{"compound": "Ba3AlO", "space_group": "Pm-3m", "system": "in the Ba3InO lattice", "method": "rMS-RPBEl", "electronic density of states near the Fermi level (within about 0.2 eV) [states/eV per atom]": 1.013}
{"compound": "TiBiS2", "space_group": "P-6m2", "system": "in the TiBiSe2 lattice", "method": "rSCAN", "electronic density of states near the Fermi level (within about 0.2 eV) [states/eV per atom]": 0.311, "average v_F [10⁵ m/s]": 6.990, "spin polarization P close to the Fermi level [%]": 28.92, "maximum local spin moment [μB]": 0.709}
{"compound": "In4BSb5", "space_group": "Imm2", "system": "-0.5% biaxial strain in the (001) plane", "method": "rMS-RPBEl", "electronic density of states near the Fermi level (within about 0.2 eV) [states/eV per atom]": 0.046}
{"compound": "V2Ni2PtPd", "space_group": "Pmm2", "system": "(100) biaxial strain, ε = -1%", "method": "WC", "electronic density of states near the Fermi level (within about 0.2 eV) [states/eV per atom]": 0.838, "E(ε) − E(0) [meV per atom]": 3.303, "mean in-plane stress (negative in compression) [GPa]": -4.414}